- Xe (space group Im-3m): rVV10 E − E_fcc 10.72 meV per atom